c-boron nitride, complex of a Be-for-B substitution and the N vacancy, charge +2, atom: Be with 3 N at 1.57 to 1.58 Å, part of the defect
functional: HSE06 ΔSCF on r²SCAN geometries
remark: such values missed their lab check, which had only other elements
Be 1s core-level binding energy shift relative to substitutional Be on the B site in charge state -1: 3.05 eV

β-gallium oxide, complex of an Al-for-Ga substitution and a Be-for-Ga substitution, charge -1, on the Ga site with 6 O at 1.94 to 2.07 Å and the Ga site with 4 O at 1.84 to 1.87 Å, atom: Be with 4 O at 1.64 to 1.84 Å, part of the defect
functional: HSE06 ΔSCF on r²SCAN geometries
remark: such values missed their lab check, which had only other elements
Be 1s core-level binding energy shift relative to substitutional Be on the Ga site in charge state -1: 0.03 eV

C in Fd-3m, Be on C's site next to O on C's site, charge -2, atom: Be with 1 O at 1.59 Å and 3 C at 1.64 to 1.65 Å, part of the defect
functional: HSE06 ΔSCF on r²SCAN geometries
remark: such values missed their lab check, which had only other elements; one k-point can split like atoms by about 0.3 eV
Be 1s core-level binding energy shift relative to substitutional Be on the C site in charge state -2: 1.73 eV

wurtzite beryllium oxide in P6_3mc, complex of a B-for-Be substitution and the H interstitial, charge -2, atom: Be with 3 O at 1.56 to 1.71 Å, 1 B at 1.85 Å and 1 Be at 2.09 Å, 1.9 Å from the defect
functional: r²SCAN ΔSCF
remark: such values missed their lab check, which had only other elements
EB(Be 1s) − EB(Be 1s, perfect crystal): -3.28 eV